First-principles data

Crystal  Symmetry  Functional  Minimum distance from Mo to its nearest neighbors [Å]  Longest Mo bond length in the first coordination shell [Å]
monoclinic La2CrMoO8  C2, #5  DFT-PBEsol  1.790  1.813
monoclinic ZnMoO4  P2/c, #13  DFT-HSE06  1.756  1.872